Computed values

- Ca2LiSi [P6_3/mmc]: DFT-r2SCAN calculated bandgap energy 0.00 eV